DFT results

Crystal, System, Method, Remark, Result
"aminated monoclinic HfO2(001), with 3.8 bridging NH2 and 3.8 bridging OH per nm²", "recoil ejection of NH2 from the surface, 5.858 eV center-of-mass recoil of NH2 along the outward normal, with its N atom 0.82 Å below the highest atom and 2 N-Hf bonds to the substrate, cell area 1.06 nm², T = 0 K, one trajectory", r2SCAN molecular dynamics, -, force on NH2 at 6.54 fs (positive back toward the surface) 3.08 eV/Å; force on NH2 at 13.57 fs (positive back toward the surface) 3.02 eV/Å; force on NH2 at 22.39 fs (positive back toward the surface) 2.25 eV/Å; force on NH2 at 34.17 fs (positive back toward the surface) 1.41 eV/Å; force on NH2 at 50.67 fs (positive back toward the surface) 0.50 eV/Å; force on NH2 at 70.17 fs (positive back toward the surface) 0.21 eV/Å
"amorphous Si2N2O with 1.7 NH2, 3.4 OH and 3.4 NH per nm²", "recoil ejection of NH2 from the surface, one run with NH2 recoiling as a unit at an initial 5.7 eV along the outward normal, bound to the surface by 1 N–Si bond, its N starting 0.66 Å below the uppermost atom, 1.18 nm² supercell at 0 K", r2SCAN molecular dynamics, a learned potential made the glass, force on NH2 at 6.81 fs (positive back toward the surface) 4.57 eV/Å; force on NH2 at 15.41 fs (positive back toward the surface) 3.45 eV/Å; force on NH2 at 28.91 fs (positive back toward the surface) 1.19 eV/Å; force on NH2 at 49.91 fs (positive back toward the surface) 0.51 eV/Å